Calculated properties

r2SCAN gives a neutral vacant silver site (9-fold site) in Sc3Ag4Ge2 (P31m) (periodic cell with 27 atoms) a mean radial displacement of the defect's first coordination shell (positive outward) of -0.212 Å and a maximum host-atom displacement of 0.420 Å.
r2SCAN gives iron on the tungsten site in ZnWF6 (R-3) (1 out of 4) a ΔE_sub of -5.2 eV.
r2SCAN+SOC predicts that a Nb6CP2(110) slab (C2/m) (slab thickness = 12.7 Å) (remark: doubtful: it includes the strain energy of another functional's geometry) has a surface energy σ of 2.7 J m⁻².
PBEsol gives a neutral Cr vacancy (site 3 of 5) in Ta2NbCr5N4 (P4mm) (48-atom cell) (remark: doubtful) a density of states within about 0.4 eV of the Fermi energy of 0.485 states/eV per atom, a spin polarisation near the Fermi level of 11.62 %, a net spin magnetization integrated over the cell of 9.085 μ_B and a largest on-site spin moment of 2.000 μ_B.
r2SCAN+D3(BJ)-ATM gives a TiAu2(101) slab (I4/mmm) (slab thickness = 9.5 Å) a density of states within about 0.2 eV of the Fermi energy of 0.649 states/eV per atom, a spin polarisation near the Fermi level of 12.50 % and a largest on-site spin moment of 0.775 μ_B.
HISS gives a thin film exposing the (100) face of Rb2AuCuTe2 (around 8 Å in thickness, indices relative to the ordered structure's axes, outermost Rb exchanged for Cs) a calculated bandgap of 2.4 eV.
PBEsol gives a BaV2CoO8(11-20) slab (P-3) (slab thickness = 7.7 Å) a surface energy σ of 0.5 J m⁻².
r2SCAN predicts that a neutral Li interstitial in SnGe (Cm) (36-atom cell) has a density of states within about 0.4 eV of the Fermi energy of 0.133 states/eV per atom.
HSE06 predicts that a neutral Ti vacancy (next to 5 Se and 1 Te) in a sheet of Hf2Ti2Se7Te (36-atom cell) has a density of states within about 0.4 eV of the Fermi energy of 0.021 states/eV per atom.
HSE06 gives cobalt on the gold site in A15 V3Au (1 out of 8) a density of states within about 0.4 eV of the Fermi energy of 0.820 states/eV per atom.
BLYP predicts that Sn2SiGeO8 (I-4m2) has a calculated bandgap of 0.4 eV.
r2SCAN gives MgCd4Te5 (R3m) an E_form of -0.7 eV per atom.
HSE06 gives Nb2V3Tl (Amm2) an E_form of 0.1 eV per atom.
HSE06 predicts that a Zr2Ta3Ge4(010) slab (P2_1/c) (slab thickness = 13.9 Å) has a WF of 3.6 eV.
r2SCAN gives Ba2SnP2 (P21/c) a crystal density of 4.717 g cm⁻³, a mean nearest-neighbour (NN) spacing of 2.775 Å, a lattice parameter a of 8.829 Å, a unit-cell parameter b of 9.745 Å, a c of 7.708 Å and a ∠(a, c) of the conventional cell of 104.8 degrees.
WC predicts that HfTaSi (P4/nmm) has a density of states within about 0.2 eV of the Fermi energy of 0.409 states/eV per atom.
r2SCAN-L predicts that Ta2Se (P4/nmm) has a density of states within about 0.4 eV of the Fermi energy of 0.575 states/eV per atom.
r2SCAN predicts that nickel on the aluminum site in pseudobrookite-type Al2TiO5 (8.33% Ni-doped) (remark: doubtful: the run may have ended in a false, metastable or unconverged electronic or spin state) has a net spin magnetization integrated over the cell of 3 μ_B and a largest on-site spin moment of 2.004 μ_B.
LDA gives Hg2TeO4 (P2/c) (remark: doubtful: it includes the strain energy of another functional's geometry) an E_form of -0.8 eV per atom.
PBEsol gives Ga4N3P (R3m) a density of states within about 0.2 eV of the Fermi energy of 0.063 states/eV per atom.
BEEF-vdW gives Sr3Cu2AgZn3 (P-62c) a density of states within about 0.4 eV of the Fermi energy of 0.598 states/eV per atom.
HSE06 predicts that the (110) surface of SrHfPd2 (P4/mmm) (9.6 Å film) has a calculated bandgap of 0.0 eV.
r2SCAN predicts that a neutral germanium-on-tellurium antisite defect (site 2 of 3) in Ge7S2Se2Te3 (Cm) (56-atom supercell, referenced to the pure elements) (remark: doubtful: it includes the strain energy of another functional's geometry) has a ΔEf of 1.3 eV.
PBEsol predicts that V4N3 (I4/mmm) has an E_form of -1.2 eV per atom.